Simulation summary

SnTaV2 [Cmcm, no. 63], ε_biax = -1.5% in the (001) plane | PET-OMat-S (machine-learned potential) | strain energy 6.656 meV atom⁻¹ | mean in-plane stress (negative in compression) -4.449 GPa
SnAl2MgO6 [R3, no. 146], ε_biax = +1% in the (0001) plane | rigid-ion Morse (force field) | strain energy 2.720 meV atom⁻¹ | mean in-plane stress (negative in compression) 4.413 GPa
Rb2AuCuSe2 [C2/m], -2% uniaxial strain along [001] | GGA-PBEsol | strain energy 1.905 meV atom⁻¹ | uniaxial normal stress (compression negative) -0.944 GPa
AgK2Sb [Cmcm, no. 63], -2.25% strain applied along the [100] axis | PET-OMat-S+D3(BJ) (machine-learned potential) | strain energy 2.092 meV atom⁻¹ | uniaxial normal stress (compression negative) -0.928 GPa
Al2ScYN4 [C2/m, no. 12], ε_biax = +3% in the (001) plane | GGA-PBEsol | strain energy 17.85 meV atom⁻¹ | mean in-plane stress (negative in compression) 8.693 GPa
ScGaN2 [R-3m], +2.4% uniaxial strain along [11-20], other dimensions held | optB86b-vdW | strain energy 7.162 meV atom⁻¹ | uniaxial normal stress (compression negative) 9.162 GPa
Co4Mn3Ge [I4/mmm, no. 139], under biaxial strain of +1.6% in the (100) plane, other dimensions fixed | HSE06 (remark: doubtful) | strain energy 3.926 meV atom⁻¹ | mean in-plane stress (negative in compression) 2.633 GPa
NaLi2BiI6 [R3], -1.5% biaxial strain in the (0001) plane | GGA-PBEsol | strain energy 1.484 meV atom⁻¹ | mean in-plane stress (negative in compression) -0.471 GPa
indium orthophosphate (InPO4) [Cmmm, no. 65], +3.6% [010]/[100] shear strain | SevenNet-l3i5 (machine-learned potential) | strain energy 1.863 meV atom⁻¹ | shearing stress 1.627 GPa
Sn3Ge8Pb [P3m1, no. 156], ε_biax = -1.5% in the (11-20) plane | GGA-PBEsol | strain energy 3.101 meV atom⁻¹ | mean in-plane stress (negative in compression) -1.452 GPa
ordered Cd0.6Zn0.4S0.8Se0.2 [R3m, no. 160], -1% strain applied along the [11-20] axis | MACE-MPA-0 (machine-learned potential) | strain energy 0.389 meV atom⁻¹ | uniaxial normal stress (compression negative) -0.511 GPa
ordered AlP0.75Sb0.25 [R3m, no. 160], -1.2% strain applied along the [0001] axis | r²SCAN | strain energy 1.495 meV atom⁻¹ | uniaxial normal stress (compression negative) -1.765 GPa
Be2RbF5 [C2, no. 5], +4.5% [010]/[100] shear strain | PET-MAD-S 1.6+D3(BJ) (machine-learned potential) | strain energy 1.698 meV atom⁻¹ | shearing stress 0.930 GPa
SC16 gallium monoarsenide [Pa-3, no. 205], ε_biax = +0.75% in the (111) plane | CHGNet 0.3.0+D3(BJ) (machine-learned potential) | strain energy 0.478 meV atom⁻¹ | mean in-plane stress (negative in compression) 0.467 GPa
LuBa2PO6 [Fm-3m, no. 225], under biaxial strain of +1.6% in the (001) plane, other dimensions fixed | PET-MAD-S 1.6 (machine-learned potential) | strain energy 7.381 meV atom⁻¹ | mean in-plane stress (negative in compression) 5.666 GPa
rock-salt lead monotelluride [Fm-3m, no. 225], +1.2% strain applied along the [111] axis | SevenNet-0 (machine-learned potential) | strain energy 0.533 meV atom⁻¹ | uniaxial normal stress (compression negative) 0.407 GPa
NiCu5Pt2 [I4/mmm, no. 139], ε_biax = +2% in the (100) plane | GGA-PBEsol | strain energy 9.735 meV atom⁻¹ | mean in-plane stress (negative in compression) 6.323 GPa
ScBiSb2Se2Te4 [Pm], +1.5% biaxial strain in the (010) plane, other dimensions held | PET-MAD-S 1.6+D3(BJ) (machine-learned potential) | strain energy 2.481 meV atom⁻¹ | mean in-plane stress (negative in compression) 0.795 GPa
AcNaSbH [P-6m2, no. 187], +1% strain applied along the [0001] axis | r²SCAN | strain energy 0.610 meV atom⁻¹ | uniaxial normal stress (compression negative) 0.818 GPa
B3 aluminum monophosphide, +3% [110]/[001] shear strain | GFN1-xTB (tight binding) | strain energy 2.924 meV atom⁻¹ | shearing stress 1.467 GPa
KAgC2 [P4/mmm], -1.5% biaxial strain in the (110) plane | GGA-PBEsol | strain energy 6.237 meV atom⁻¹ | mean in-plane stress (negative in compression) -2.958 GPa
SrCu2SiS4 [I-42m], +1.2% biaxial strain in the (001) plane | r2SCAN+D3(BJ)-ATM | strain energy 1.556 meV atom⁻¹ | mean in-plane stress (negative in compression) 1.095 GPa
carbon (C) [R-3m, no. 166], +1.2% [1-100]/[0001] shear strain | rVV10 (remark: doubtful: the cell may not be fully relaxed) | strain energy -0.010 meV atom⁻¹ | shearing stress -0.021 GPa
InPdPtSc [F-43m, no. 216], ε_biax = -1.2% in the (111) plane | MACE-MPA-0 (machine-learned potential) | strain energy 3.876 meV atom⁻¹ | mean in-plane stress (negative in compression) -2.953 GPa
Ga4P3As [P3m1], +0.5% biaxial strain in the (11-20) plane | r²SCAN | strain energy 0.608 meV atom⁻¹ | mean in-plane stress (negative in compression) 0.929 GPa
ordered Zr0.5Ti0.5Se2 [P2/m, no. 10], ε_biax = +3% in the (100) plane | r2SCAN+D3(BJ) | strain energy 17.65 meV atom⁻¹ | mean in-plane stress (negative in compression) 3.827 GPa
Ga2At3 [I41/amd, no. 141], ε_biax = -0.75% in the (110) plane | HSE06 | strain energy 0.363 meV atom⁻¹ | mean in-plane stress (negative in compression) -0.205 GPa
Zn2Hg2SeTe3 [P3m1], -2.4% biaxial strain in the (10-10) plane | Stillinger-Weber (force field) | strain energy 8.074 meV atom⁻¹ | mean in-plane stress (negative in compression) -1.843 GPa
AgZn2GaSe4 [I-42m], +1.2% uniaxial strain along [110] | PET-OMat-S+D3(BJ) (machine-learned potential) | strain energy 0.643 meV atom⁻¹ | uniaxial normal stress (compression negative) 0.744 GPa
BeCd2ZnTe4 [R3m], +2% biaxial strain in the (0001) plane | GGA-PBEsol | strain energy 5.772 meV atom⁻¹ | mean in-plane stress (negative in compression) 1.537 GPa
rhombohedral tungsten(IV) sulfide, -1.2% strain applied along the [1-100] axis | r2SCAN+D3(BJ) | strain energy 2.042 meV atom⁻¹ | uniaxial normal stress (compression negative) -2.983 GPa
GeSi3 [P-6m2], -1% biaxial strain in the (0001) plane | GGA-PBEsol | strain energy 2.830 meV atom⁻¹ | mean in-plane stress (negative in compression) -2.231 GPa